| compound | case | theory | remark | result |
|---|---|---|---|---|
| the reaction CH3CH(CH3)OH* → CH3C(CH3)OH* + H* on Ir(111) precovered with 1.9 (EtCp) per nm² | 1.61 nm² cell | harmonic transition-state theory on RPBE//rev-vdW-DF2 | may be too fast, as any rise to the separated fragments isn't counted | base-10 logarithm of the forward reaction rate constant in s⁻¹ at 200 °C 3.5; base-10 logarithm of the forward reaction rate constant in s⁻¹ at 300 °C 5.1; base-10 logarithm of the forward reaction rate constant in s⁻¹ at 400 °C 6.3 |
| reaction Zr(CH3C(CH2)CH3)Cp2Cl* → ZrCp2Cl* + CH3C(CH2)CH3* on Al-terminated D023-ZrAl3(110) | - | harmonic transition-state theory on rev-vdW-DF2 | this method missed its lab check on barriers; no saddle was found on the path | base-10 logarithm of the forward reaction rate constant in s⁻¹ at 200 °C 12.0; base-10 logarithm of the forward reaction rate constant in s⁻¹ at 300 °C 12.4; base-10 logarithm of the forward reaction rate constant in s⁻¹ at 400 °C 12.7; log10 of the backward rate constant in site⁻¹ s⁻¹ at 300 °C and unit coverages 5.0 |
| the reaction cyclo[C(CH2CH3)CH(O)CHCHCH]* + O* → cyclo[C(CHCH3)CH(O)CHCHCH]* + OH* on Rh(100) | - | harmonic transition-state theory on rev-vdW-DF2 | this method missed its lab check on barriers | log10(kf/s⁻¹) at 200 °C, per site at unit coverages 3.8; log10(kf/s⁻¹) at 300 °C, per site at unit coverages 5.3; log10(kf/s⁻¹) at 400 °C, per site at unit coverages 6.4; log10 of the backward rate constant in site⁻¹ s⁻¹ at 300 °C and unit coverages 3.9 |
| reaction ZrCpCl3* + SiCl3* → ZrCpCl2* + SiCl4* on Si-terminated ZrSi2(021) (axes c < a < b) | - | harmonic transition-state theory on optB88-vdW//rev-vdW-DF2 | the same calculation in rev-vdW-DF2 missed its lab check on barriers; only an estimate, as no saddle converged; further bonds break past the saddle | log10(kf/s⁻¹) at 200 °C, per site at unit coverages 4.9; log10(kf/s⁻¹) at 300 °C, per site at unit coverages 6.2; log10(kf/s⁻¹) at 400 °C, per site at unit coverages 7.2; log10 of the backward rate constant in site⁻¹ s⁻¹ at 300 °C and unit coverages 12.4 |
| ligand dissociation over Al-terminated NiAl(100) (*Ni(CH3CH(CH3)NC(CH3)NC(CH3)CH3) → *Ni + *CH3CH(CH3)NC(CH3)NC(CH3)CH3) | - | harmonic transition-state theory on optB88-vdW//rev-vdW-DF2 | the same calculation in rev-vdW-DF2 missed its lab check on barriers; an earlier saddle may be higher | base-10 logarithm of the forward reaction rate constant in s⁻¹ at 200 °C 2.0; base-10 logarithm of the forward reaction rate constant in s⁻¹ at 300 °C 3.8; base-10 logarithm of the forward reaction rate constant in s⁻¹ at 400 °C 5.1; log10 of the backward rate constant in site⁻¹ s⁻¹ at 300 °C and unit coverages 1.1 |
| reaction Ru(acac)2(CO)2* → Ru(acac)(CO)2* + acac* on Ru(10-11) | acac: acetylacetonate | harmonic transition-state theory on RPBE//rev-vdW-DF2 | - | base-10 logarithm of the forward reaction rate constant in s⁻¹ at 200 °C 12.1; base-10 logarithm of the forward reaction rate constant in s⁻¹ at 300 °C 12.2; base-10 logarithm of the forward reaction rate constant in s⁻¹ at 400 °C 12.3; log10 of the backward rate constant in site⁻¹ s⁻¹ at 300 °C and unit coverages -2.2; log10 of the fraction of gas-phase collisions with the surface that lead to reaction at 300 °C -6.8 |
| surface reaction SiH3N(CH3)2* → SiH2N(CH3)2* + H* on the silicon-terminated (111) face of C54-phase TiSi2 at an initial C6H6 coverage of 1.7 per nm² | periodic surface cell of 1.82 square nanometres | harmonic transition-state theory on r2SCAN+rVV10//rev-vdW-DF2 | the same calculation in rev-vdW-DF2 missed its lab check on clean surfaces' barriers; may be too fast, as any rise to the separated fragments isn't counted | base-10 logarithm of the forward reaction rate constant in s⁻¹ at 200 °C 12.5; base-10 logarithm of the forward reaction rate constant in s⁻¹ at 300 °C 12.6; base-10 logarithm of the forward reaction rate constant in s⁻¹ at 400 °C 12.7 |
| the reaction CoCp2* → Co(cyclo[CCHCHCHCH])(Cp)* + H* on Co/Si-terminated CoSi(100) precovered with 6.4 Cl per nm² | 1.56 nm² cell | harmonic transition-state theory on optB88-vdW//rev-vdW-DF2 | the same calculation in rev-vdW-DF2 missed its lab check on clean surfaces' barriers; includes a transfer of charge that depends on the cell, and is probably overstated; may be too fast, as any rise to the separated fragments isn't counted | base-10 logarithm of the forward reaction rate constant in s⁻¹ at 200 °C 4.6; base-10 logarithm of the forward reaction rate constant in s⁻¹ at 300 °C 5.9; base-10 logarithm of the forward reaction rate constant in s⁻¹ at 400 °C 6.8 |
| dissociation AlH2(Me-amd)* → AlH2* + Me-amd* on the Al/Ru-terminated RuAl(110) surface | Me-amd: N,N'-dimethylacetamidinate | harmonic transition-state theory on r2SCAN+rVV10//rev-vdW-DF2 | the same calculation in rev-vdW-DF2 missed its lab check on barriers; only an estimate, as no saddle converged; the slab's lower magnetic state isn't used; further bonds break past the saddle | base-10 logarithm of the forward reaction rate constant in s⁻¹ at 200 °C -6.3; base-10 logarithm of the forward reaction rate constant in s⁻¹ at 300 °C -3.5; base-10 logarithm of the forward reaction rate constant in s⁻¹ at 400 °C -1.5; log10 of the backward rate constant in site⁻¹ s⁻¹ at 300 °C and unit coverages 6.4; log10 of the fraction of gas-phase collisions with the surface that lead to reaction at 300 °C 0.0 |
| reaction MoH2Cp2* → MoHCp2* + H* on Mo(110) precovered with 4.6 NH per nm² | periodic surface cell of 1.75 square nanometres | harmonic transition-state theory on r2SCAN+rVV10//rev-vdW-DF2 | the same calculation in rev-vdW-DF2 missed its lab check on clean surfaces' barriers; an adsorbate's ring lies on the surface, and has nearly left its metal; may be too fast, as any rise to the separated fragments isn't counted | base-10 logarithm of the forward reaction rate constant in s⁻¹ at 200 °C 11.9; base-10 logarithm of the forward reaction rate constant in s⁻¹ at 300 °C 12.2; base-10 logarithm of the forward reaction rate constant in s⁻¹ at 400 °C 12.4 |
| the reaction NiCl2* + Si* → NiCl* + SiCl* on Ni(111) | - | harmonic transition-state theory on optB88-vdW//rev-vdW-DF2 | the same calculation in rev-vdW-DF2 missed its lab check on barriers; the saddle is only one stage's, and another may be higher; a lower minimum lies just before the saddle; DFT didn't follow the whole path | log10(kf/s⁻¹) at 200 °C, per site at unit coverages 10.6; log10(kf/s⁻¹) at 300 °C, per site at unit coverages 11.0; log10(kf/s⁻¹) at 400 °C, per site at unit coverages 11.2 |
| the reaction SiH3N(CH3)2* → SiH2N(CH3)2* + H* on Si-terminated IrSi(011) (axes b < a < c) precovered with 19.1 Ir per nm² | 1.57 nm² cell | harmonic transition-state theory on r2SCAN+rVV10//rev-vdW-DF2 | the same calculation in rev-vdW-DF2 missed its lab check on clean surfaces' barriers; it may split as it lands; the saddle is mainly another motion than the bond's breaking; may be too fast, as any rise to the separated fragments isn't counted | base-10 logarithm of the forward reaction rate constant in s⁻¹ at 200 °C 11.9; base-10 logarithm of the forward reaction rate constant in s⁻¹ at 300 °C 11.9; base-10 logarithm of the forward reaction rate constant in s⁻¹ at 400 °C 12.0 |